Calculated properties

Q: What does HSE12s give for MgCN$_2$ (R$\bar{3}$m, No. 166) ((11$\bar{2}$0) in-plane biaxial strain of +0.5%)?
A: The calculated bandgap energy is 5.17 eV.

Task: estimate the r2SCAN+D3(BJ) result for the tin phosphide Sn$_3$P$_4$ (P$\bar{4}$3m, No. 215).
Answer: calculated bandgap energy 1.08 eV

Task: estimate the HSE06 result for the cadmium mercury zinc oxide CdHgZn$_2$O$_4$ (R3m, No. 160).
Answer: calculated bandgap energy 0.48 eV

Q: What does HSE06 give for the copper silver aluminum oxide CuAgAl$_2$O$_4$ (P$\bar{3}$m1, No. 164) (superlattice with 2/2 periodicity)?
A: The calculated bandgap energy is 2.24 eV.

Q: What does M06-HF give for the lead oxide Pb$_3$O$_4$ (P2$_1$/c, No. 14) (in the Sn$_3$O$_4$ lattice)?
A: The calculated bandgap energy is 8.75 eV.
As measured, unstrained Pb3O4 (red lead, P42/mbc) has a band gap of 2.25 eV.

Q: What does HSE06 give for the W-Li compound W$_3$Li$_2$ (I4/mmm, No. 139)?
A: The calculated bandgap energy is 0.00 eV.

Task: estimate the PBEsol result for the strontium lanthanum palladium arsenide SrLaPd$_4$As$_4$ (Cmmm, No. 65).
Answer: calculated bandgap energy 0.00 eV

Q: What does HSE06 give for ordered In₀.₂₅Ga₀.₂₅Al₀.₅Sb (P4̄m2, no. 115)?
A: The calculated bandgap energy is 1.14 eV.

Q: What does LDA give for the Fe-Pt compound FePt (Amm2, No. 38)?
A: The calculated bandgap energy is 0.00 eV.
As measured, FePt (P4/mmm) has a band gap of 0 eV (metallic, no gap).

Task: estimate the HSE06+D3(BJ) result for Se (Cmcm, No. 63).
Answer: calculated bandgap energy 1.21 eV
In experiments on Se (trigonal), the band gap is 1.8 eV (300 K, direct).

Task: estimate the r2SCAN+rVV10 result for Hf3Fe2CoPt6 (C2/m).
Answer: calculated bandgap energy 0.00 eV

Q: What does PBE0-1/3 give for CsRbKIrBr$_6$ (F$\bar{4}$3m, No. 216)?
A: The calculated bandgap energy is 4.57 eV.